First-principles data

We ran r2SCAN molecular dynamics on the recoil ejection of F from the surface of (111) surface of aluminum, initially bare, with 21.8 fluorine atoms added per square nanometer (kick along the outward normal to the F atom, which has 2 F-Al bonds to the surface and is outermost, 0.83 nm² cell at 0 K) (remark: not checked against measurements; the fragment may still share charge with the slab where its flight was stopped) and found that its estimated outward kinetic energy of the ejected F atom after a recoil of 9.782 eV is 0.18 eV.